Sr2S3 [P-1]
functional: optB88-vdW
theoretical minimum direct energy gap: 1.436 eV

Mn2Rh3Sb [P-3m1], -1.5% biaxial strain in the (0001) plane
functional: PBEsol
perpendicular strain ε⊥ along the (0001) normal: 1.323 %